* clean (110) facet of W, reaction Mo(NtBu)2(NMe2)2 → Mo(NtBu)(NMe2)2* + NtBu* (Mo(NtBu)2(NMe2)2 = bis(tert-butylimido)bis(dimethylamido)molybdenum) at a full inhibitor layer of butylphosphonic acid (bound by BuPO3H2 → PC4H10O3* + ½ H2; 5.4 per nm²), less one molecule per cell,, 1.48 nm² surface unit cell, gas-phase pressure of 10 Pa: transition-state theory on r2SCAN+rVV10 (remark: not checked against measurements; a surface atom is drawn up, over an unknown barrier; from a constrained structure, not a true saddle; the final products' energy is unknown; the reference layer relaxed to a lower form; the top may be a constrained point on the way into the layer; with estimated vibrations) log10 of the site-normalized net reaction rate in s⁻¹ at 150 °C, with competing channels neglected -113.2, log10 of the site-normalized net reaction rate in s⁻¹ at 250 °C, with competing channels neglected -92.8, log10 of the site-normalized net reaction rate in s⁻¹ at 350 °C, with competing channels neglected -79.0
* a-SiO2 with a surface OH coverage of 4.1 per nm², reaction O-[C4H12NSi]* + MoCp2H2 → O-MoH(C5H5)2* + [C4H12NSi]H (MoCp2H2 = bis(cyclopentadienyl)dihydridomolybdenum) at a full inhibitor layer of bis(dimethylamino)dimethylsilane (bound by SiMe2(NMe2)2 + H* → SiC4H12N* + C2H7N; 2.1 per nm²), less one molecule per cell,, 1.45 nm² surface unit cell, gas-phase pressure of 10 Pa: transition-state theory on ωB97M-V//r2SCAN+rVV10 (remark: not checked against measurements; an unconfirmed saddle; one patch of a glass that a learned potential made; the reference layer relaxed to a lower form; the slab has a lower form; with estimated vibrations) log10 of the site-normalized net reaction rate in s⁻¹ at 150 °C, with competing channels neglected -27.8, log10 of the site-normalized net reaction rate in s⁻¹ at 250 °C, with competing channels neglected -22.5, log10 of the site-normalized net reaction rate in s⁻¹ at 350 °C, with competing channels neglected -19.0